Calculations on ordered ZnSe$_{0.5}$Te$_{0.5}$ (space group C2/m) with rev-vdW-DF2 yield a mean distance from the Zn site to its 5 nearest neighbours of 2.728 Å.
Calculations on ZnTi$_{2}$P$_{2}$Cl$_{2}$ (space group Cm) with DFT-PBEsol yield a mean distance from the Zn site to its 5 nearest neighbours of 2.423 Å.